First-principles data

When magnesium zirconium carbide (Mg₂ZrC₂) [P3̄m1] is calculated with r2SCAN, the net magnetic moment μ is 0.00 μB/atom. When Rb₂Ti₂O₅ (rubidium dititanate) [R32] is calculated with G₀W₀@r²SCAN, the calculated direct–fundamental quasiparticle gap difference (G₀W₀, electron–hole interaction neglected) is 0.04 eV. We ran r²SCAN+rVV10 on CrAsTe₃ [R3̄m] and found that its E_f is -0.20 eV per atom. We ran r2SCAN on ScZrSi2 [Pmmn] and found that its average volume per atom is 17.8 Å^3/atom. When delafossite copper(I) gallium oxide [R3̄m] is calculated with r2SCAN, the E_f is -1.51 eV per atom. We ran PBE on V₂O(PO₄) [I4₁/amd] and found that its bulk elastic modulus is 163 GPa. When iron chromium fluoride (Fe₃Cr₂F₁₅) [C2/c] is calculated with r²SCAN+U, the E_f is -2.80 eV per atom. When Rb2HfI6 [P-3m1] is calculated with r²SCAN+rVV10, the E_f is -1.36 eV per atom. When the Sc-Fe-Ga compound Sc₂FeGa₈ [P4/mmm] is calculated with r2SCAN, the largest atomic magnetic moment is 1.87 μB, the saturation magnetization is 0.00 T, the abs(P(EF)) is 0.0 % and the E(lowest non-FM order) − E(FM) is -161 meV per magnetic atom. We ran r²SCAN+U on BaFe₃(PO₄)₃ [Imma] and found that its average volume per atom is 12.5 Å^3/atom. When the Cs-Rh-Hg-Pb compound Cs₂Rh₃Hg₂Pb₅ [P6̄2m] is calculated with r2SCAN, the E_f is -0.23 eV per atom. When cerium thorium bromide (Ce₂ThBr₁₀) [I4/mmm] is calculated with r²SCAN+U, the mass per unit volume is 4.89 g/cm³ and the decomposition energy (negative if stable) is 68 meV atom⁻¹. When nickel manganese chromium oxide (NiMnCr₂O₆) [R3] is calculated with r2SCAN, the net magnetic moment μ is 0.70 μB/atom. We ran the learned potential PET-OMATPES, at its own relaxed structure and not DFT's on cesium iron gold chloride (Cs₂FeAuCl₆) [I4/mmm] and found that its equilibrium volume predicted by a machine-learned interatomic potential is 29.21 Å^3/atom, its MLIP formation energy (MLIP-relaxed structures) is -1.427 eV per atom and its machine-learned force field energy above the hull of competing phases at MLFF-optimised geometries is 71 meV atom⁻¹. When Pb₅O₄S [P2₁/m] is calculated with r²SCAN+rVV10, the average volume per atom is 21.1 Å^3/atom. We ran PBEsol+U+V on iron zirconium fluoride (FeZrF₆) [P1̄] and found that its d-projected weight at the valence-band maximum (VBM) within PBEsol+U+V is 85 %, its mean linear-response U is 7.23 eV and its average intersite interaction V with the ligands from linear-response theory is 1.28 eV.